Computed values

compound	method	remark	reaction energy at infinite separation of the adsorbed species [eV]
dissociation step *CHOH → *CH + *OH on the (10-11) facet of Ru	rev-vdW-DF2	not checked against measurements	-1.75
dissociation of adsorbed MoI into adsorbed Mo and I on Mo(321)	rev-vdW-DF2	this method puts whole depositions too far uphill	0.09